First-principles data

formula & space group & system & experiment & theory & remark & result \\
\hline
orthorhombic ordered Mg0.75Zn0.25O & Cmmm & +2.4% biaxial strain in the (001) plane, other dimensions held & - & rigid-ion Morse (force field) & - & energy relative to the unstrained cell 13.12 meV/atom; mean in-plane stress, positive in tension 8.765 GPa \\
trigonal GePbCSn & P3m1 & - & - & PET-OMat-S (machine-learned potential) & - & lowest optical phonon at the zone centre (negative if imaginary) 12.97 cm⁻¹ \\
orthorhombic Pb2Zr2N3F3 & Pmmm & at 5 GPa & - & DFT (PBEsol) & - & volume 14.4 Å³/atom \\
rhombohedral ordered HgS0.4Se0.4Te0.2 & R3m & - & - & PET-OMat-S+D3(BJ) (machine-learned potential) & - & bulk modulus 47 GPa \\
monoclinic InAlS3 & Cm & -2% uniaxial strain along [010] & - & GW (G0W0 from PBE) & - & calculated band gap 1.77 eV \\
W & Im-3m & - & bulk modulus 323.2 GPa (300 K) & DFT (PBE) & - & bulk modulus 305 GPa \\
cubic Cs2HgS & Fm-3m & - & - & DFT (PBEsol) & - & static permittivity 24.2 \\
trigonal RuIr2Co3 & P3m1 & - & - & MACE-MPA-0 (machine-learned potential) & - & shear modulus (Hill average) 132.5 GPa; Young's modulus (Hill average) 343.0 GPa; elastic constant C11 527.1 GPa; elastic constant C12 207.5 GPa; elastic constant C13 155.1 GPa; elastic constant C33 431.8 GPa \\
trigonal ordered TiReS3.5Se0.5 & P3m1 & - & - & PBE+D3(BJ) & - & energy of formation -0.81 eV/atom \\
orthorhombic Cd2ZnTe3 & Imm2 & -3% biaxial strain in the (010) plane & - & DFT (PBEsol) & - & lattice constant a 4.343 Å; lattice constant b 13.84 Å; lattice constant c 6.176 Å; density 6.018 g/cm³; mean distance to the nearest neighbour 2.666 Å; shortest distance from Zn to its first shell of neighbours 2.614 Å \\
cubic Mg2TlCd & F-43m & - & - & PET-MAD-S 1.6 (machine-learned potential) & - & elastic constant C11 20.59 GPa; elastic constant C12 41.82 GPa; elastic constant C44 4.14 GPa \\
SrHCl & P63/mmc & - & SrHCl (PbFCl type, P4/nmm): density 3.52 g/cm³ & DFT (PBEsol) & - & lattice constant a 4.083 Å; lattice constant c 8.002 Å; density 3.567 g/cm³; mean distance to the nearest neighbour 2.602 Å \\
GeBi2Te4 & - & ultrathin sheet & - & DFT (PBE) & doubtful & electron affinity 4.31 eV \\
Ge3Se2O4 & C2 & - & - & SCAN & doubtful: it includes the strain energy of another functional's geometry & energy of formation -1.12 eV/atom \\
B2 CoGa & Pm-3m & +1.6% uniaxial strain along [111] & - & r2SCAN meta-GGA & - & density of states within about 0.2 eV of the Fermi level 0.522 states/eV per atom; mean Fermi velocity 2.600 10⁵ m/s; energy relative to the unstrained cell 2.020 meV/atom; uniaxial stress, positive in tension 4.435 GPa \\
PbBr2 & P42/mnm & - & - & DFT (PBE) & without LO-TO splitting & top optical phonon 141 cm-1 \\